Calculated properties

| Compound | System | Functional | Remark | Result |
|---|---|---|---|---|
| gas-phase reaction Ge(NEtMe)4 + H2O → Ge(NEtMe)3(OH) + HNEtMe | - | transition-state theory on PBE0-D3(BJ) | not checked against measurements; the barrier from the reactants' complex may be much higher | log10(k′/s⁻¹), with k′ the pseudo-first-order rate constant at 100 Pa co-reactant and 200 °C -5.6; log10(k′/s⁻¹), with k′ the pseudo-first-order rate constant at 100 Pa co-reactant and 300 °C -4.2; log10(k′/s⁻¹), with k′ the pseudo-first-order rate constant at 100 Pa co-reactant and 400 °C -3.2 |
| gas-phase reaction Al(OMe)3 + H2O → Al(OH)(OMe)2 + MeOH | - | transition-state theory on CCSD(T)//PBE0-D3(BJ) | not checked against measurements; the saddle lies below the separated products; the reactants first form a complex; the barrier from the reactants' complex may be much higher | log10(k′/s⁻¹), with k′ the pseudo-first-order rate constant at 100 Pa co-reactant and 400 °C 6.9 |
| gas-phase reaction SiMe3(NHSiMe3) + H2O → SiMe3(OH) + SiMe3(NH2) | - | transition-state theory on r2SCAN-D4//PBE0-D3(BJ) | not checked against measurements; the barrier from the reactants' complex may be much higher | log10(k′/s⁻¹), with k′ the pseudo-first-order rate constant at 100 Pa co-reactant and 200 °C -9.7; log10(k′/s⁻¹), with k′ the pseudo-first-order rate constant at 100 Pa co-reactant and 300 °C -7.7; log10(k′/s⁻¹), with k′ the pseudo-first-order rate constant at 100 Pa co-reactant and 400 °C -6.3 |
| gas-phase reaction TaH5 + H2O → TaH4(OH) + H2 | - | transition-state theory on ωB97M(2)//PBE0-D3(BJ) | not checked against measurements; the reactants first form a complex; the barrier from the reactants' complex may be much higher; at the collision or kT/h limit | log10(k′/s⁻¹), with k′ the pseudo-first-order rate constant at 100 Pa co-reactant and 200 °C 7.0 |
| the gas-phase reaction BiF3 + NH3 → BiF2(NH2) + HF | - | transition-state theory on CCSD(T)//PBE0-D3(BJ) | not checked against measurements; the saddle lies below the separated products; the barrier from the reactants' complex may be much higher | log10(k′/s⁻¹), with k′ the pseudo-first-order rate constant at 100 Pa co-reactant and 200 °C 1.8; log10(k′/s⁻¹), with k′ the pseudo-first-order rate constant at 100 Pa co-reactant and 300 °C 2.0; log10(k′/s⁻¹), with k′ the pseudo-first-order rate constant at 100 Pa co-reactant and 400 °C 2.2 |
| the gas-phase reaction Mo(OiPr)6 + H2O → Mo(OH)(OiPr)5 + iPrOH | - | transition-state theory on ωB97M-V//PBE0-D3(BJ) | not checked against measurements; the barrier from the reactants' complex may be much higher | log10(k′/s⁻¹), with k′ the pseudo-first-order rate constant at 100 Pa co-reactant and 200 °C -6.9; log10(k′/s⁻¹), with k′ the pseudo-first-order rate constant at 100 Pa co-reactant and 300 °C -5.6; log10(k′/s⁻¹), with k′ the pseudo-first-order rate constant at 100 Pa co-reactant and 400 °C -4.6 |
| the gas-phase reaction BiEt3 + H2O → BiEt2(OH) + C2H6 | - | transition-state theory on ωB97M-V//PBE0-D3(BJ) | not checked against measurements; the barrier from the reactants' complex may be much higher | log10(k′/s⁻¹), with k′ the pseudo-first-order rate constant at 100 Pa co-reactant and 200 °C -15.0; log10(k′/s⁻¹), with k′ the pseudo-first-order rate constant at 100 Pa co-reactant and 300 °C -11.8; log10(k′/s⁻¹), with k′ the pseudo-first-order rate constant at 100 Pa co-reactant and 400 °C -9.6 |
| gas-phase reaction Zr(NEt2)4 + HF → ZrF(NEt2)3 + HNEt2 | - | transition-state theory on PBE0-D3(BJ) | not checked against measurements; the reactants first form a complex; the barrier from the reactants' complex may be much higher | log10(k′/s⁻¹), with k′ the pseudo-first-order rate constant at 100 Pa co-reactant and 200 °C 6.8; log10(k′/s⁻¹), with k′ the pseudo-first-order rate constant at 100 Pa co-reactant and 300 °C 6.0; log10(k′/s⁻¹), with k′ the pseudo-first-order rate constant at 100 Pa co-reactant and 400 °C 5.4 |
| the gas-phase reaction SiH2I2 + H2O → SiHI2(OH) + H2 | - | transition-state theory on r2SCAN-D4//PBE0-D3(BJ) | not checked against measurements; the barrier from the reactants' complex may be much higher | log10(k′/s⁻¹), with k′ the pseudo-first-order rate constant at 100 Pa co-reactant and 200 °C -10.7; log10(k′/s⁻¹), with k′ the pseudo-first-order rate constant at 100 Pa co-reactant and 300 °C -8.3; log10(k′/s⁻¹), with k′ the pseudo-first-order rate constant at 100 Pa co-reactant and 400 °C -6.7 |
| gas-phase reaction ZrCl4 + H2O → ZrCl3(OH) + HCl | - | transition-state theory on PBE0-D3(BJ) | not checked against measurements; the saddle lies below the separated products; the barrier from the reactants' complex may be much higher | log10(k′/s⁻¹), with k′ the pseudo-first-order rate constant at 100 Pa co-reactant and 200 °C 1.8; log10(k′/s⁻¹), with k′ the pseudo-first-order rate constant at 100 Pa co-reactant and 300 °C 2.1; log10(k′/s⁻¹), with k′ the pseudo-first-order rate constant at 100 Pa co-reactant and 400 °C 2.3 |
| gas-phase reaction ZrI4 + H2O → ZrI3(OH) + HI | - | transition-state theory on CCSD(T)//PBE0-D3(BJ) | not checked against measurements; the barrier from the reactants' complex may be much higher | log10(k′/s⁻¹), with k′ the pseudo-first-order rate constant at 100 Pa co-reactant and 200 °C 0.0; log10(k′/s⁻¹), with k′ the pseudo-first-order rate constant at 100 Pa co-reactant and 300 °C 0.6; log10(k′/s⁻¹), with k′ the pseudo-first-order rate constant at 100 Pa co-reactant and 400 °C 1.1 |
| gas-phase reaction Zn(NEt2)2 + H2O → Zn(NEt2)(OH) + HNEt2 | - | transition-state theory on ωB97M-V//PBE0-D3(BJ) | not checked against measurements; the saddle lies below the separated products; the reactants first form a complex; the barrier from the reactants' complex may be much higher | log10(k′/s⁻¹), with k′ the pseudo-first-order rate constant at 100 Pa co-reactant and 200 °C 4.5; log10(k′/s⁻¹), with k′ the pseudo-first-order rate constant at 100 Pa co-reactant and 300 °C 4.2; log10(k′/s⁻¹), with k′ the pseudo-first-order rate constant at 100 Pa co-reactant and 400 °C 4.0 |
| the gas-phase reaction Mo(NtBu)2(NMe2)2 + H2 → Mo(NtBu)2H(NMe2) + HNMe2 | - | transition-state theory on ωB97M-V//PBE0-D3(BJ) | not checked against measurements | log10(k′/s⁻¹), with k′ the pseudo-first-order rate constant at 100 Pa co-reactant and 200 °C -10.3; log10(k′/s⁻¹), with k′ the pseudo-first-order rate constant at 100 Pa co-reactant and 300 °C -7.8; log10(k′/s⁻¹), with k′ the pseudo-first-order rate constant at 100 Pa co-reactant and 400 °C -6.1 |
| the gas-phase reaction ZrF4 + H2O → ZrF3(OH) + HF | - | transition-state theory on CCSD(T)//PBE0-D3(BJ) | not checked against measurements; the saddle lies below the separated products; the barrier from the reactants' complex may be much higher | log10(k′/s⁻¹), with k′ the pseudo-first-order rate constant at 100 Pa co-reactant and 200 °C 2.6; log10(k′/s⁻¹), with k′ the pseudo-first-order rate constant at 100 Pa co-reactant and 300 °C 2.7; log10(k′/s⁻¹), with k′ the pseudo-first-order rate constant at 100 Pa co-reactant and 400 °C 2.8 |
| gas-phase reaction Te(tBu)2 + NH3 → Te(tBu)(NH2) + isobutane | - | transition-state theory on CCSD(T)//PBE0-D3(BJ) | not checked against measurements; the barrier from the reactants' complex may be much higher | log10(k′/s⁻¹), with k′ the pseudo-first-order rate constant at 100 Pa co-reactant and 200 °C -24.5; log10(k′/s⁻¹), with k′ the pseudo-first-order rate constant at 100 Pa co-reactant and 300 °C -19.8; log10(k′/s⁻¹), with k′ the pseudo-first-order rate constant at 100 Pa co-reactant and 400 °C -16.4 |
| gas-phase reaction SiH3Cl + H2O → SiH2Cl(OH) + H2 | - | transition-state theory on ωB97M(2)//PBE0-D3(BJ) | not checked against measurements; the barrier from the reactants' complex may be much higher | log10(k′/s⁻¹), with k′ the pseudo-first-order rate constant at 100 Pa co-reactant and 200 °C -12.1; log10(k′/s⁻¹), with k′ the pseudo-first-order rate constant at 100 Pa co-reactant and 300 °C -9.4; log10(k′/s⁻¹), with k′ the pseudo-first-order rate constant at 100 Pa co-reactant and 400 °C -7.5 |
| the gas-phase reaction ZrCp2Cl2 + NH3 → ZrCpCl2(NH2) + CpH | - | transition-state theory on CCSD(T)//PBE0-D3(BJ) | not checked against measurements; the barrier from the reactants' complex may be much higher | log10(k′/s⁻¹), with k′ the pseudo-first-order rate constant at 100 Pa co-reactant and 200 °C -13.8; log10(k′/s⁻¹), with k′ the pseudo-first-order rate constant at 100 Pa co-reactant and 300 °C -10.9; log10(k′/s⁻¹), with k′ the pseudo-first-order rate constant at 100 Pa co-reactant and 400 °C -8.9 |
| gas-phase reaction Ir(EtCp)(chd) + NH3 → Ir(NH2)(chd) + EtCpH | chd: 1,3-cyclohexadiene | transition-state theory on CCSD(T)//PBE0-D3(BJ) | not checked against measurements; the saddle lies below the separated products; the barrier from the reactants' complex may be much higher | log10(k′/s⁻¹), with k′ the pseudo-first-order rate constant at 100 Pa co-reactant and 200 °C -16.7; log10(k′/s⁻¹), with k′ the pseudo-first-order rate constant at 100 Pa co-reactant and 300 °C -13.4; log10(k′/s⁻¹), with k′ the pseudo-first-order rate constant at 100 Pa co-reactant and 400 °C -11.1 |
| gas-phase reaction SiH3(NEt2) + NH3 → SiH2(NH2)(NEt2) + H2 | - | transition-state theory on CCSD(T)//PBE0-D3(BJ) | not checked against measurements; the barrier from the reactants' complex may be much higher | log10(k′/s⁻¹), with k′ the pseudo-first-order rate constant at 100 Pa co-reactant and 200 °C -15.2; log10(k′/s⁻¹), with k′ the pseudo-first-order rate constant at 100 Pa co-reactant and 300 °C -12.2; log10(k′/s⁻¹), with k′ the pseudo-first-order rate constant at 100 Pa co-reactant and 400 °C -10.1 |
| gas-phase reaction Ru(thd)2(CO)2 + NH3 → Ru(NH2)(thd)(CO)2 + Hthd | thd: 2,2,6,6-tetramethyl-3,5-heptanedionato | transition-state theory on ωB97M-V//PBE0-D3(BJ) | not checked against measurements; the saddle lies below the separated products; the barrier from the reactants' complex may be much higher | log10(k′/s⁻¹), with k′ the pseudo-first-order rate constant at 100 Pa co-reactant and 200 °C -12.8; log10(k′/s⁻¹), with k′ the pseudo-first-order rate constant at 100 Pa co-reactant and 300 °C -10.2; log10(k′/s⁻¹), with k′ the pseudo-first-order rate constant at 100 Pa co-reactant and 400 °C -8.3 |
| gas-phase reaction Si2H6 + H2O → SiH2(SiH3)(OH) + H2 | - | transition-state theory on r2SCAN-D4//PBE0-D3(BJ) | not checked against measurements; the barrier from the reactants' complex may be much higher | log10(k′/s⁻¹), with k′ the pseudo-first-order rate constant at 100 Pa co-reactant and 200 °C -11.8; log10(k′/s⁻¹), with k′ the pseudo-first-order rate constant at 100 Pa co-reactant and 300 °C -9.1; log10(k′/s⁻¹), with k′ the pseudo-first-order rate constant at 100 Pa co-reactant and 400 °C -7.3 |
| gas-phase reaction SiH3(NiPr2) + H2O → SiH3(OH) + HNiPr2 | - | transition-state theory on ωB97M-V//PBE0-D3(BJ) | not checked against measurements; the barrier from the reactants' complex may be much higher | log10(k′/s⁻¹), with k′ the pseudo-first-order rate constant at 100 Pa co-reactant and 200 °C -6.5; log10(k′/s⁻¹), with k′ the pseudo-first-order rate constant at 100 Pa co-reactant and 300 °C -5.1; log10(k′/s⁻¹), with k′ the pseudo-first-order rate constant at 100 Pa co-reactant and 400 °C -4.1 |
| gas-phase reaction Zn(OMe)2 + H2S → Zn(OMe)(SH) + MeOH | - | transition-state theory on r2SCAN-D4//PBE0-D3(BJ) | not checked against measurements; the reactants first form a complex; the barrier from the reactants' complex may be much higher | log10(k′/s⁻¹), with k′ the pseudo-first-order rate constant at 100 Pa co-reactant and 200 °C 6.3; log10(k′/s⁻¹), with k′ the pseudo-first-order rate constant at 100 Pa co-reactant and 300 °C 5.7; log10(k′/s⁻¹), with k′ the pseudo-first-order rate constant at 100 Pa co-reactant and 400 °C 5.3 |
| gas-phase reaction W(NEtMe)6 + NH3 → W(NH2)(NEtMe)5 + HNEtMe | - | transition-state theory on PBE0-D3(BJ) | not checked against measurements; the barrier from the reactants' complex may be much higher | log10(k′/s⁻¹), with k′ the pseudo-first-order rate constant at 100 Pa co-reactant and 200 °C -27.7; log10(k′/s⁻¹), with k′ the pseudo-first-order rate constant at 100 Pa co-reactant and 300 °C -22.7; log10(k′/s⁻¹), with k′ the pseudo-first-order rate constant at 100 Pa co-reactant and 400 °C -19.1 |